Computed values

| Compound | System | Method | Remark | Result |
|---|---|---|---|---|
| hydroxylated monoclinic HfO<sub>2</sub>(-111) with 2.3 terminal and 2.3 bridging OH/nm² | reaction O-Hf(OMe)3* + H2O → O-Hf(OH)(OMe)2* + MeOH (co-reactant's ligand exchange; following O-H* + Hf(OMe)4 → O-Hf(OMe)3* + MeOH; the grafted Hf is bonded to two O of the surface), A = 1.31 nm² per surface cell | rev-vdW-DF2//r²SCAN+rVV10 | r2SCAN+rVV10 missed its lab check on barriers; the barrier may be largely the molecule's release from another site | activation barrier (from the adsorbed state) 1.03 eV; transition-state energy (relative to the separated reactants) -0.14 eV; reverse barrier (from the adsorbed products) 0.26 eV; overall barrier (largest rise from any state to a later one, desorption included) 1.31 eV |
| Si(001)-(2×1)-H surface with the in-plane lattice strained +1.5% from its unstrained value | reaction H* + H* → H2(g) (recombinative desorption; both atoms leave one Si atom) with both atoms from the first of two neighbouring top atoms that aren't dimerised (SiH-H and SiH-H), A = 2.44 nm² per surface cell | ωB97M-V//r²SCAN+rVV10 with a CCSD(T) cluster correction | r2SCAN+rVV10 missed its lab check on barriers | activation barrier 2.10 eV; reverse barrier (from the adsorbed products) -0.02 eV |
| otherwise H-covered 4H-SiC(0001) with bilayer steps | reaction SiH2Cl2(g) → SiHCl2* + H* (dissociative adsorption; SiHCl2 goes to the C atom and H to the Si atom) at an atom of a step's edge and a top atom bonded to it (bare C and bare Si), 2.62 nm² cell | ωB97M-V//r²SCAN+rVV10 | r2SCAN+rVV10 missed its lab check on barriers | activation barrier (from the adsorbed state) 0.42 eV; transition-state energy (relative to the separated reactants) -0.35 eV; reverse barrier 2.47 eV; overall barrier (largest rise from any state to a later one) 0.42 eV |
| Si<sub>28</sub>B<sub>6</sub>P<sub>4</sub>O<sub>75</sub> model of BPSG with three B and two P for every 14 Si | reaction Si-O + H2O → Si-OH + H-O of one molecule with one Si-O bond, for one representative 1.61 Å Si–O bond, attacked Si coordinated by 4 O, leaving O by 2 Si, Si–O–Si angle 144° | r²SCAN on r²SCAN+rVV10 geometries | barely checked against measurements; the glass is a bond-switching model; other bonds change too; probably about 0.2 eV too low, to judge by coupled cluster on molecules; includes the molecule's move from another atom, where it may react more easily | activation barrier (from the molecule's lowest state beside the bond) 2.10 eV |
| Si<sub>0.5</sub>Ge<sub>0.5</sub>(100)(2×1) with one H per dimer atom | etch step (*Si)2(*SiH)GeH + HF(g) → (*Si)(*SiH)GeHF + *SiH (HF breaking the Ge-Si back bond), Ge site, starting bonds (Å): H 1.54, Si 2.40, Si 2.41, Si 2.44, cell 1.22 nm² | RPBE//r²SCAN+rVV10 | r2SCAN+rVV10 missed its lab check on barriers; a lower path may exist; one random arrangement of the alloy | activation barrier (from the adsorbed state) 1.77 eV; transition-state energy (relative to the separated reactants) 1.81 eV; reverse barrier 1.25 eV; overall barrier (largest rise from any state to a later one) 1.81 eV |
| α-cristobalite SiO2(101) with 4.9 single silanols per nm² | reaction OH* + BuSH → SBu* + H2O (BuSH = butanethiol), 1.63 nm² cell | r²SCAN+rVV10 | this method missed its lab check on barriers | activation barrier (from the adsorbed state) 1.55 eV; transition-state energy (relative to the separated reactants) 0.84 eV |
| Mo (110), bare | reaction C4H10N* → C4H8 + NH2* at a full inhibitor layer of butylamine (bound by BuNH2 → C4H10N* + ½ H2; 5.9 per nm²), A = 1.54 nm² per cell | r²SCAN+rVV10 | this method missed its lab check on layers' densities and losses; a lower path may exist | activation barrier 1.61 eV |
| a-Al<sub>2</sub>O<sub>3</sub> (7.2 OH/nm²) | reaction O-H* + GaCl3 → O-GaCl2* + HCl, A = 1.11 nm² per cell | ωB97M-V//r²SCAN+rVV10 | r2SCAN+rVV10 missed its lab check on barriers; includes a surface proton's move; one patch of a glass that a learned potential made; other bonds change too; the saddle covers only part of the step; the slab has a lower form | activation barrier (from the adsorbed state) 1.37 eV |
| β-Si3N4(0001) with 6.0 NH2 and 6.0 NH per nm² | etch step (*N)2(*NH)SiF + H2(g) → (*N)2SiHF···*NH2 (H2 adding across the Si-N back bond (to *NH)), 1.50 nm² cell | r²SCAN+rVV10 | this method missed its lab check on barriers | activation barrier (from the adsorbed state) 2.65 eV; transition-state energy (relative to the separated reactants) 2.61 eV; reverse barrier 0.88 eV |
| bare Pt(111) | reaction RuCp2 → C10H9Ru* + H* (dissociative adsorption), 1.07 nm² cell | rev-vdW-DF2//r²SCAN+rVV10 | r2SCAN+rVV10 missed its lab check on barriers; a barrierless path may exist; a higher saddle may lie on the way; a lower path may exist; its electronic state is in doubt; the saddle covers only a later part of the step | activation barrier (from the start of the path) 0.72 eV; transition-state energy (relative to the separated reactants) -0.67 eV; reverse barrier 0.38 eV; overall barrier (largest rise from any state to a later one) 0.72 eV |
| clean (-111) facet of m-ZrO<sub>2</sub> | etch step *Zr + *OH + HBr(g) → *Zr-Br + H2O(g) (HBr turning OH into H2O; once the site has reacted with 1 HBr), surface area of 1.33 nm² per cell | r²SCAN+rVV10 | not checked against measurements | activation barrier (from the adsorbed state) 0.06 eV; transition-state energy (relative to the separated reactants) -0.38 eV; reverse barrier (from the adsorbed products) 0.49 eV; overall barrier (largest rise from any state to a later one, desorption included) 0.54 eV |
| clean antimony-terminated silicon (001) surface, 2×1 | reaction Ge (adatom) + Sb (top layer) → Ge (top layer) + Sb (adatom) (an adatom's exchange into the top layer), A = 2.36 nm² per surface cell | r²SCAN+rVV10 | not checked against measurements | activation barrier 0.84 eV; reverse barrier 0.65 eV |
| TiN(111), with a full layer of O in the places of the next N, and H on one O in three | reaction O-H* + Ru(EtCp)2 → O-Ru(EtCp)* + EtCpH (Ru(EtCp)2 = bis(ethylcyclopentadienyl)ruthenium), 0.93 nm² cell | RPBE//r²SCAN+rVV10 | r2SCAN+rVV10 missed its lab check on barriers; a higher saddle may lie on the way; crowded by its periodic images; the path was followed in a higher electronic state; the saddle covers only part of the step | activation barrier (from the adsorbed state) 2.42 eV; transition-state energy (relative to the separated reactants) 2.69 eV |
| hydrogen-covered Si(001)-(2×1) surface, apart from the reaction site, with one tin atom in the nearest equivalent top-layer site that has no bond to the reaction site | reaction Cl* + H* → HCl(g) (recombinative desorption) at the two atoms of one dimer (Si-Cl and Si-H), A = 2.36 nm² per surface cell | RPBE//r²SCAN+rVV10 | r2SCAN+rVV10 missed its lab check on barriers; no saddle was found | activation barrier 2.48 eV |
| W (110), bare | reaction WCl5 → WCl4* + Cl* at a full inhibitor layer of acetic acid (bound by AcOH → C2H3O2* + ½ H2; 7.4 per nm²), less one molecule per cell,, A = 1.48 nm² per cell | optB88-vdW//r²SCAN+rVV10 | not checked against measurements; the adsorbed precursor is ionized, so this holds only at about one per cell; the inhibitors move aside, over an unknown barrier | activation barrier (from the adsorbed state) 2.06 eV |
| bare Ru(0001) | reaction RuCp2 → Ru(C5H5)* + C5H5* (dissociative adsorption), 1.01 nm² cell | rev-vdW-DF2//r²SCAN+rVV10 | r2SCAN+rVV10 missed its lab check on barriers; a higher saddle may lie on the way; crowded by its periodic images; the saddle covers only a later part of the step; the saddle may be that of another motion | activation barrier (from the start of the path) 0.09 eV; transition-state energy (relative to the separated reactants) -2.29 eV; reverse barrier 0.69 eV |